Computed values

amorphous Al2O3 with 7.2 OH per nm², MoO2Cl2 adsorbed on a full inhibitor layer of dichlorodimethylsilane (bound by SiMe2Cl2 + H* → SiC2H6Cl* + HCl; 3.6 per nm²), less one molecule per cell,, 1.11 nm² cell by r²SCAN+rVV10 (remark: not checked against measurements; one patch of a glass that a learned potential made; the slab has a lower form) → molecular adsorption energy (negative if bound) -0.66 eV
clean W(110) surface, MoCl5 adsorbed on a full inhibitor layer of C6H6 (bound by C6H6 → C6H5* + ½ H2; 2.7 per nm²), 1.48 nm² periodic slab model by optB88-vdW//r²SCAN+rVV10 (remark: not checked against measurements; it binds more strongly between the inhibitors; the adsorbed precursor is ionized, so this holds only at about one per cell) → molecular adsorption energy (negative if bound) -1.69 eV
amorphous SiO2 with 4.1 OH per nm², MoCl5 adsorbed on a full inhibitor layer of trimethoxy(phenyl)silane (bound by SiPh(OMe)3 + H* → SiC8H11O2* + CH4O; 2.1 per nm²), less one molecule per cell,, 1.45 nm² cell by rev-vdW-DF2//r²SCAN+rVV10 (remark: not checked against measurements; one patch of a glass that a learned potential made; the reference layer relaxed to a lower form; the slab has a lower form) → molecular adsorption energy (negative if bound) -1.00 eV
a-Si3N4 with 4.3 NH2/nm² and 4.3 NH/nm², HfCl4 adsorbed on a full inhibitor layer of butanoic acid (bound by nPrCOOH + NH2* → C4H7O2* + NH3; 4.3 per nm²), less one molecule per cell,, 1.16 nm² periodic slab model by optB88-vdW//r²SCAN+rVV10 (remark: not checked against measurements; one patch of a glass that a learned potential made; the slab has a lower form) → molecular adsorption energy (negative if bound) -1.46 eV
clean Ru(0001) surface, (cyclopentadienyl)tris(dimethylamido)hafnium adsorbed on a full inhibitor layer of benzaldehyde (bound by benzaldehyde → C7H5O* + ½ H2; 2.5 per nm²), less one molecule per cell,, 1.57 nm² periodic slab model by optB88-vdW//r²SCAN+rVV10 (remark: not checked against measurements) → molecular adsorption energy (negative if bound) -1.28 eV
a-HfO2 (6.7 OH/nm²), bis(ethylcyclopentadienyl)ruthenium adsorbed on a full inhibitor layer of butanethiol (bound by BuSH + OH* → C4H9S* + H2O; 3.3 per nm²), less one molecule per cell,, 1.19 nm² periodic slab model by rev-vdW-DF2//r²SCAN+rVV10 (remark: not checked against measurements; one patch of a glass that a learned potential made) → molecular adsorption energy (negative if bound) -1.00 eV
amorphous Ta2O5 with 4.7 OH per nm², bis(cyclopentadienyl)ruthenium adsorbed, 1.27 nm² cell by optB88-vdW//r²SCAN+rVV10 (remark: not checked against measurements; one patch of a glass that a learned potential made; the slab has a lower form) → molecular adsorption energy (negative if bound) -1.21 eV
bare Mo(110), Mo(CO)6 adsorbed on a full inhibitor layer of benzotriazole (bound by benzotriazole → C6H5N3*; 2.0 per nm²), less one molecule per cell,, 1.54 nm² cell by r²SCAN+rVV10 (remark: not checked against measurements; the adsorbed molecule has taken so much charge that it has all but reacted) → molecular adsorption energy (negative if bound) -5.37 eV
clean TiN(100), MoO2Cl2 adsorbed on a full inhibitor layer of pyrrole (bound by pyrrole → C4H4N* + ½ H2; 3.9 per nm²), 1.78 nm² periodic slab model by rev-vdW-DF2//r²SCAN+rVV10 (remark: not checked against measurements; the inhibitors move aside, over an unknown barrier) → molecular adsorption energy (negative if bound) -1.62 eV
hydroxylated m-ZrO2(-111) with 4.5 bridging OH/nm², tricarbonyl(trimethylenemethane)ruthenium adsorbed on a full inhibitor layer of 3-hexyne (bound by hexyne + H* → C6H11*; 3.0 per nm²), less one molecule per cell,, 1.33 nm² periodic slab model by HSE06-D3(BJ)//r²SCAN+rVV10 (remark: not checked against measurements; includes a rearrangement of the surface; the reference layer relaxed to a lower form) → molecular adsorption energy (negative if bound) -0.57 eV
dimerized Si(100)-(2×1) slab bearing one OH per dimer along one side of the row and one H per dimer along the other, aniline adsorbed, 1.18 nm² periodic slab model by ωB97M-V//r²SCAN+rVV10 (remark: not checked against measurements) → molecular adsorption energy (negative if bound) -0.78 eV
amorphous Si2N2O slab bearing NH2 (1.7 nm⁻²), OH (3.4 nm⁻²) and NH (3.4 nm⁻²), HfCl4 adsorbed on a full inhibitor layer of (dimethylamino)trimethylsilane (bound by SiMe3(NMe2) + H* → SiC3H9* + C2H7N; 2.5 per nm²), 1.18 nm² periodic slab model by rev-vdW-DF2//r²SCAN+rVV10 (remark: not checked against measurements; one patch of a glass that a learned potential made; the slab has a lower form) → molecular adsorption energy (negative if bound) -0.27 eV